Simulation summary

a-In–Ga–Zn–O with cation ratio In:Ga:Zn = 2:3:1, O atom (bonded to 1 In, 1 Ga and 1 Zn at 1.80 to 2.13 Å), defect-free, quenched sample 1 by LAK on r2SCAN geometries (remark: such values missed their lab check; a learned potential made the glass) => ¹⁷O C_Q -4.68 MHz
amorphous InGaZnO4 of low density (4.75 g/cm³), In atom (with a share of the trapped electrons; neighbours O at 2.15, 2.27 and 2.28 Å; nearest metal In at 3.06 Å; 2.64 Å from the defect) at interstitial H (charge -1; as a hydroxyl; nearest metals Ga at 2.3 Å, Zn at 2.4 Å, In at 2.6 Å, Zn at 2.9 Å and In at 3.0 Å) by HSE06 ΔSCF on r2SCAN geometries (remark: not checked against measurements; a learned potential made the glass; metals trap two of the electrons, and in HSE06 such forms are almost never as stable as charge +1; without the cell's charged background, about 0.2 eV higher per unit of positive charge) => XPS chemical shift ΔEb of the In 3d level relative to its mean in the defect-free film -0.68 eV